Computed values

Crystal & System & Theory & Remark & Result \\
\hline
thermal ALD of TiN on N/Ti-terminated TiN(100) from Ti(N(CH3)2)3Cp, then (CH3)2NNH2 & doses: 10 Pa for 2 s then 100 Pa for 10 s, with 5 s purges & a mean-field microkinetic model on r2SCAN+rVV10//rev-vdW-DF2 (worse than guessing on published processes) & this model missed its lab check; the model lacks some of a nitride's states, so a lack of growth may be false; growth from the precursor alone may be false; the model has no sink for the precursor's carbon, so any that stays limits growth; no growth of TiN; that may be false, as this functional puts deposition too far uphill & net N growth per cycle (100 °C) 0.00 atoms/nm²; net Ti growth per cycle (100 °C) 0.00 atoms/nm²; net N growth per cycle (200 °C) 0.00 atoms/nm²; net Ti growth per cycle (200 °C) 0.00 atoms/nm²; net N growth per cycle (300 °C) 0.00 atoms/nm²; net Ti growth per cycle (300 °C) 0.00 atoms/nm² \\
thermal ALD of TaN on N-terminated ε-TaN(10-11) from Ta(N(CH3)2)5, then NH3 & doses: 10 Pa for 2 s then 100 Pa for 10 s, with 5 s purges & a mean-field microkinetic model on RPBE//rev-vdW-DF2 (worse than guessing on published processes) & this model missed its lab check; the model lacks some of a nitride's states, so a lack of growth may be false; the model has no sink for the precursor's carbon, so any that stays limits growth; no growth of TaN; that may be false, as this functional puts deposition too far uphill & net N growth per cycle (400 °C) 0.00 atoms/nm²; net Ta growth per cycle (400 °C) 0.00 atoms/nm² \\